Ir₃Rh, film with its surfaces parallel to the (0001) planes, slab thickness of about 11 Å by SG4 => DOS within ~0.2 eV of E_F 1.345 states/eV per atom
MgSc₂Ir, film with its surfaces parallel to the (110) planes, ≈9-Å-thick layer with the outermost Ir substituted by Co, indices in the ordered crystal's lattice basis by HISS => DOS within ~0.2 eV of E_F 0.644 states/eV per atom
Ru₃Co₃Ni₂Al₄ (P2/m, no. 10), (100) facet, 6.1 Å slab by DFT (PBEsol) => DOS within ~0.2 eV of E_F 1.150 states/eV per atom, spin polarisation near the Fermi level -30.23 %, largest on-site spin moment 1.198 μ_B
V2HfMoO8 (Cmm2), (100) surface, 9.8 Å film by DFT-LDA => DOS within ~0.2 eV of E_F 0.391 states/eV per atom, spin polarisation near the Fermi level 16.54 %, largest on-site spin moment 1.539 μ_B
Ni2Si (Fm-3m) by DFT-LDA => DOS within ~0.2 eV of E_F 0.687 states/eV per atom, average Fermi velocity 4.396 10⁵ m/s
Ti₄CoBi₂ (I4/mcm, no. 140), (101) facet, 10.9 Å slab by DFT-LDA => DOS within ~0.2 eV of E_F 1.159 states/eV per atom
NiBi₄ (P4/nbm, no. 125), (101) facet, 9.0 Å slab by DFT (PBEsol) (remark: doubtful) => DOS within ~0.2 eV of E_F 0.500 states/eV per atom
FePt₄Pd₄ (I4/mmm, no. 139), (110) facet, 11.6 Å slab by DFT (PBEsol) => DOS within ~0.2 eV of E_F 1.101 states/eV per atom, spin polarisation near the Fermi level -4.44 %, largest on-site spin moment 3.289 μ_B
RhCoCu₂Al₆ (P3m1, no. 156) by HSE06 hybrid DFT => DOS within ~0.2 eV of E_F 0.237 states/eV per atom
MgRuRhSi (F4̄3m, no. 216), (110) facet, 6.3 Å slab by DFT (PBEsol) (remark: doubtful) => DOS within ~0.2 eV of E_F 0.728 states/eV per atom
NbPd2, (110) film, about 9 Å thick, with Ta for the outermost Nb by r2SCAN meta-GGA => DOS within ~0.2 eV of E_F 0.686 states/eV per atom
Pt₇Pd₂ (P3̄1m, no. 162) by WC => DOS within ~0.2 eV of E_F 1.880 states/eV per atom
MgAuZn₂ (I4̄m2, no. 119), (100) facet, 6.1 Å slab by r2SCAN meta-GGA (remark: doubtful) => DOS within ~0.2 eV of E_F 0.379 states/eV per atom
WPd₃, film with its surfaces parallel to the (100) planes, approximately 9 Å in thickness, {0001}-oriented in the parent hexagonal frame, nickel in place of the outermost palladium by DFT (PBEsol) => DOS within ~0.2 eV of E_F 0.933 states/eV per atom
SrCaSi4 (I-4m2), (100) surface, 6.5 Å film by DFT-LDA => DOS within ~0.2 eV of E_F 0.425 states/eV per atom
Hf₅C₄N (I4/m, no. 87) by N12 => DOS within ~0.2 eV of E_F 0.158 states/eV per atom
ordered Hf₀.₅Ti₀.₅MoN₂ (C2/m, no. 12), (010) facet, 7.2 Å slab by DFT (PBEsol) => DOS within ~0.2 eV of E_F 0.526 states/eV per atom
BaPdSi3 (I4mm), (100) surface, 8.7 Å film by DFT (PBEsol) (remark: doubtful) => DOS within ~0.2 eV of E_F 0.390 states/eV per atom
La₃AuAg₃ (Imm2, no. 44), (100) facet, 9.3 Å slab by r²SCAN+SOC => DOS within ~0.2 eV of E_F 0.781 states/eV per atom
NbWMo2 (F-43m), (110) surface, 9.0 Å film by HISS (remark: doubtful) => DOS within ~0.2 eV of E_F 0.518 states/eV per atom
RhPt (P4/nmm), (100) surface, 10.9 Å film by r2SCAN meta-GGA => DOS within ~0.2 eV of E_F 1.697 states/eV per atom
ScZr₂Co (Pnma, no. 62), (100) facet, 12.3 Å slab by r2SCAN meta-GGA => DOS within ~0.2 eV of E_F 1.195 states/eV per atom
ordered Hf₀.₅Zr₂.₅In₂ (P4/mmm, no. 123) by r²SCAN+SOC => DOS within ~0.2 eV of E_F 0.720 states/eV per atom
CaAu₄Ag₂ (I4/mmm, no. 139) by DFT (PBEsol) => DOS within ~0.2 eV of E_F 0.327 states/eV per atom, Hill shear modulus 26.84 GPa, Hill Young's modulus E_H 74.58 GPa, elastic modulus C11 147.6 GPa, elastic modulus C12 99.72 GPa, elastic modulus C13 82.26 GPa